lone Ir ad-atom directly on TiN(100), with no layer in between / transition-state theory on r2SCAN+rVV10 (remark: this method missed its lab check on barriers) / per-path rate constant for hopping in the lowest-barrier direction at 25 °C: 140 s⁻¹ / per-path rate constant for hopping in the lowest-barrier direction at 100 °C: 13000 s⁻¹ / per-path rate constant for hopping in the lowest-barrier direction at 250 °C: 2.4e+06 s⁻¹ / per-path rate constant for hopping in the lowest-barrier direction at 400 °C: 4.3e+07 s⁻¹
isolated Au adatom on the clean (001) surface of tetragonal β-Mo2N-type W2N / transition-state theory on r2SCAN+rVV10 with rev-vdW-DF2's prefactor (remark: this method missed its lab check on barriers; the slab's magnetism may be an artefact; the surface is metastable, as it has a lower form) / per-path rate constant for hopping in the lowest-barrier direction at 25 °C: 0.015 s⁻¹ / per-path rate constant for hopping in the lowest-barrier direction at 100 °C: 11 s⁻¹ / per-path rate constant for hopping in the lowest-barrier direction at 250 °C: 20000 s⁻¹ / per-path rate constant for hopping in the lowest-barrier direction at 400 °C: 1.3e+06 s⁻¹